Ge at the Σ9 (114)[1-10] symmetric tilt grain boundary in fcc Rh, substituting for Rh 1.7 Å from the boundary plane, one solute atom per 1.23 nm² by r²SCAN (remark: this method missed its lab check) → segregation energy from a substitutional site in bulk Rh (negative if bound) -0.25 eV
zinc segregated at the Rh(111)∥TiN(001) coincidence interface, area per solute 1.00 nm², supercell with 16:11 surface cells, rotation angle 4.3°, in-plane strains in TiN of 2.4% and -0.8% by r²SCAN (remark: not checked against measurements; an idealized interface, with no sites tried inside the TiN) → segregation energy from a substitutional site in bulk Rh (negative if bound) (most stable site) -0.20 eV